Simulation summary

Within PBEsol ΔSCF on r2SCAN+rVV10 geometries, a surface Mo atom (bonded to 2 O and 10 Mo, and to O of the adsorbate; 1.1 Å below the adsorbate-free surface's top heavy atom) beside intact adsorbed MeCHO on O-covered Mo(110) (0.50 ML, threefold sites, 2×1) (coverage 0.89 per nm²) is found to have a core-level Mo 3d5/2 binding energy (from the Fermi level, calibrated to one measured line) of 228.36 eV and a core-level Mo 3d5/2 binding-energy shift (relative to the substrate's own line) of 0.46 eV.